Calculated properties

Compound, Symmetry, Method, Formation energy [eV/atom]
Pd6Ce3Sb5, No. 59, r2SCAN meta-GGA, -0.9
Rb2HoTmS4, P2/m, r2SCAN+rVV10, -2.2
Bi4SnSr3, No. 31, r2SCAN+rVV10, -0.7
MgK3Cl5, No. 140, r2SCAN+rVV10, -2.3
La2Pt6P, C2/m, r2SCAN meta-GGA, -1.0
LaTlI, No. 166, r2SCAN+rVV10, -1.1
SrSnI6O18, No. 148, r2SCAN meta-GGA, -0.7
Sr4InBi, Pmmn, r2SCAN meta-GGA, -0.7
SrNi6Si4, P-6m2, r2SCAN meta-GGA, -0.5
Bi4Pd15Y, No. 123, r2SCAN meta-GGA, -0.3
GaTi2Te4, C2/m, r2SCAN+rVV10, -0.6
Al6CuPd5, No. 65, r2SCAN meta-GGA, -0.8